formula  space group  system  theory  result
Ge5Te6  No. 148  temperature: 300  Boltzmann equation in r2SCAN  mode-averaged phonon linewidth normalized by frequency at 300 K with the r2SCAN meta-GGA 9.6 %
Ag3Pd6Te  No. 10  temperature: 300  Boltzmann equation in r2SCAN  mode-averaged phonon linewidth normalized by frequency at 300 K with the r2SCAN meta-GGA 5.8 %; off-diagonal share of κ_lat at 300 K with the r2SCAN meta-GGA 28.91 %
LuLi3Br6  No. 5  -  Boltzmann equation in r2SCAN  mode-averaged phonon linewidth normalized by frequency at 300 K with the r2SCAN meta-GGA 29.7 %
Cd5HgO6  No. 12  -  Boltzmann equation in r2SCAN  mode-averaged phonon linewidth normalized by frequency at 300 K with the r2SCAN meta-GGA 7.7 %